* Li$_2$HfI$_6$ (R$\bar{3}$): PET-OMat-S+D3(BJ) (machine-learned potential) (remark: without LO-TO splitting) top zone-centre optical mode 256 1/cm
* MgNb2B6 (P6/mmm): HSEsol lowest ω$_{opt}$(Γ) (< 0 if imaginary) 253.7 1/cm
* Hf$_6$Mo$_2$WPd$_3$ (Cmmm): DFT (PBEsol) (remark: doubtful: it relaxed to a cell whose proportions differ from the given one's by over 8%) cell volume per atom 17.7 Å^3/atom
* SrCaCuGa (R3m): DFT (PBEsol) bulk elastic modulus 24 GPa
* Sc$_2$Te$_3$ (C2/c): DFT (r2SCAN) lattice parameter a 7.253 Å, lattice constant b 12.43 Å, unit-cell edge length c 7.135 Å, ρ 5.180 g/cm3, mean nearest-neighbor separation 2.899 Å, ∠(a, c) of the conventional cell 109.6 deg; vs measured: Sc2Te3 (hexagonal): density = 5.29 g/cm³ (298 K)
* Ge2SiN4 (Fd-3m), +3% biaxial strain in the (111) plane: GLLB-SC theoretical band gap E$_g$ 2.93 eV
* NiCu$_2$ (P$\bar{3}$m1): EAM (force field) cell volume per atom 11.5 Å^3/atom
* SrAu$_2$Te$_2$ (I4/mmm): PET-OMAD-S (machine-learned potential) second-order elastic constant C$_{44}$ 12.28 GPa, Poisson's ratio from the Hill-averaged bulk and shear moduli 0.363, longitudinal sound velocity v$_l$ (polycrystalline) 2.894 km/s, transverse wave speed c$_T$ in a polycrystalline solid 1.343 km/s, Debye temperature derived from elastic moduli 152.3 K